DFT results

Task: estimate the vdW-DF-C09 result for rhombohedral gallium aluminum arsenide Ga$_4$Al$_3$As$_7$ (space group R3) (remark: doubtful: it includes the strain energy of another functional's geometry).
Answer: formation enthalpy -0.39 eV atom⁻¹

Q: What does DFT (LDA) give for tetragonal Cd$_5$S$_4$Te (space group I$\bar{4}$)?
A: The formation enthalpy is -0.64 eV atom⁻¹.